Computed values

optB88-vdW//rev-vdW-DF2 gives the reaction Al(acac)(CH3)2* → Al(CH3)2* + acac* on Mo(110) (acac: acetylacetonate) (remark: the same calculation in rev-vdW-DF2 missed its lab check) an ETS − EIS, with the adsorbed reactant as initial state of 0.40 eV and an energy of the activated complex relative to the reactant in the gas phase of -2.47 eV.

CCSD(T)//ωB97X-D3(BJ) predicts that the gas-phase dissociative electron attachment e⁻ + CaMe2 → CaMe + CH3⁻ (remark: not checked against measurements) has a thermodynamic threshold energy at 0 K of 2.14 eV.